With r2SCAN+rVV10, we obtain for Li2Pb3NpSe6 [C2/m] an electron mass (at 8° from c) of 3.9 m_e, an electron mass (along b) of 5.5 m_e and an electron mass (at 8° from the normal to the bc plane) of 12 m_e.
With r²SCAN, we obtain for YOF [Pnma, orthorhombic] an electron mass (along b) of 0.48 m_e, an electron mass (along c) of 0.58 m_e and an electron mass (along a) of 0.70 m_e.
With r2SCAN+U, we obtain for V10SrO15 [Cmce, orthorhombic] an electron mass (along c) of 6.2 m_e, an electron mass (along a) of 16 m_e and an electron mass (along b) of 20 m_e.
With r²SCAN, we obtain for RbYS2O8 [P-3, trigonal] an electron mass (in the ab plane) of 2.0 m_e and an electron mass (along c) of 6.2 m_e.
Calculations on ScAgCaSe3 [Cmcm, orthorhombic] with r²SCAN yield an electron mass (along a) of 0.47 m_e, an electron mass (along c) of 1.8 m_e and an electron mass (along b) of 1.9 m_e.
Calculations on Ga2RuBr8 [C2/m] with r2SCAN+rVV10 yield an electron mass (at 11° from [101]) of 0.70 m_e, an electron mass (along b) of 1.5 m_e and an electron mass (at 28° from [10−1]) of 3.4 m_e.
Calculations on α-Mg2P2O7 [P2_1/c, monoclinic] with r²SCAN yield an electron mass (at 19° from the normal to the bc plane) of 0.47 m_e, an electron mass (along b) of 0.48 m_e and an electron mass (at 19° from c) of 0.50 m_e.
Calculations on MnS2C2N2 [C2/m, monoclinic] with r2SCAN+rVV10 yield an electron mass (at 12° from a) of 1.2 m_e, an electron mass (along b) of 1.9 m_e and an electron mass (at 12° from the normal to the ab plane) of 4.8 m_e.
With r²SCAN, we obtain for NaAtO2F2 [Cmcm, orthorhombic] an electron mass (along c) of 0.68 m_e, an electron mass (along a) of 1.4 m_e and an electron mass (along b) of 9.8 m_e.
Calculations on SnZnKRb [P2_1/m, monoclinic] with r²SCAN yield an electron mass (along b) of 0.60 m_e, an electron mass (at 9° from [10−1]) of 0.82 m_e and an electron mass (at 14° from [101]) of 1.7 m_e.
With r²SCAN, we obtain for Na2LiOCl [P4/mmm] an electron mass (in the ab plane) of 0.39 m_e and an electron mass (along c) of 0.54 m_e.
Calculations on UAg2Br6 [R-3, rhombohedral] with r2SCAN+U yield an electron mass (in the ab plane) of 11 m_e and an electron mass (along c) of 46 m_e.